compound & system & method & shortest bond from adsorbate Al to surface Ge [Å] & shortest bond from adsorbate N to surface Ge [Å] & largest change in Al-N bond length on adsorption [Å] & largest change in C-N bond length on adsorption [Å] \\
\hline
Al(NMe2)3 adsorbed on bare Ge(100), with buckled dimers (p(2×2)) & associative (non-dissociative) adsorption at 0.78 nm⁻² & r2SCAN+rVV10 & 2.45 & 2.06 & 0.247 & 0.040 \\